{"formula": "BaSrNi2Zn2Si2Ge2", "sg": "P2", "case": "2 + 2 superlattice", "xc": "r²SCAN", "theoretical band gap [eV]": 0.00}
{"formula": "LaRhBN", "sg": "P4/nmm, #129", "xc": "PBEsol", "density of states within about 0.4 eV of the Fermi level [states/eV per atom]": 0.231}
{"formula": "Ba2H2O2BrCl", "sg": "P3m1, #156", "case": "2/2 SL", "xc": "r²SCAN", "remark": "doubtful", "hole mass (harmonic mean over directions) [m_e]": 5.267}
{"formula": "Ta3FeNi", "sg": "Cmme, #67", "case": "2/2 SL", "xc": "r²SCAN", "formation energy [eV/atom]": -0.05}
{"formula": "MgPt2Si2", "sg": "Cmcm, #63", "xc": "PBEsol", "volume [Å³/atom]": 16.3}
{"formula": "AlAg", "sg": "P-3m1, #164", "case": "2/2 SL", "xc": "MVS", "density of states within about 0.4 eV of the Fermi level [states/eV per atom]": 0.234}
{"formula": "2H delafossite AuAlO2", "xc": "PBEsol", "density of states within about 0.4 eV of the Fermi level [states/eV per atom]": 0.327}
{"formula": "Ti4In", "sg": "Immm, #71", "xc": "BLYP", "remark": "doubtful: it includes the strain energy of another functional's geometry", "formation energy [eV/atom]": 0.00}
{"formula": "Ga6N3P2As", "sg": "Pm, #6", "xc": "SevenNet-0 (machine-learned potential)", "shear modulus (Hill average) [GPa]": 25.93, "Young's modulus (Hill average) [GPa]": 68.66, "highest zone-centre vibration of the computed cell [cm⁻¹]": 384.5, "Poisson's ratio (Hill average)": 0.324, "Vickers hardness (empirical estimate) [GPa]": 3.916, "longitudinal speed of sound in a polycrystal [km/s]": 4.502}
{"formula": "ordered Cr2Al0.5Ga0.5", "sg": "P4/mmm, #123", "case": "1/1 SL", "xc": "r²SCAN", "remark": "doubtful", "volume [Å³/atom]": 13.4}
{"formula": "Ti2Ru3Bi2", "sg": "R3m", "xc": "LDA", "remark": "doubtful: it includes the strain energy of another functional's geometry", "formation energy [eV/atom]": -0.22}
{"formula": "3R-CuInO2", "xc": "AFQMC", "cohesive energy [eV/atom]": 4.322}